r²SCAN run on Si at the Σ5 (210)[001] symmetric tilt grain boundary in bcc Mo, one solute atom per 0.89 nm² (remark: only its sign was checked against measurements) finished: Rice-Wang ΔW_sep per solute, most favorable free-surface site on either side of the fracture (< 0 embrittling) = -0.37 eV, solute-induced change in work of separation, with the solute at its most stable site on either fracture surface = -0.07 J/m²
RPBE run on O at the Σ9 symmetric tilt grain boundary with [1-10] tilt axis and (114) habit plane in fcc Cu, 1 solute atom per 1.08 nm² (remark: only its sign in r2SCAN was checked against measurements) finished: Rice-Wang ΔW_sep per solute, most favorable free-surface site on either side of the fracture (< 0 embrittling) = -1.47 eV